crystal  symmetry  system  theory  result
Li6Cu7  R-3m  elements: metals  r²SCAN  lowest energy change on exchanging the positions of two dissimilar atoms 0.16 eV
Ti₃CBi  Cmcm, #63  -  r²SCAN+rVV10  net magnetic moment μ 0.00 Bohr magnetons per atom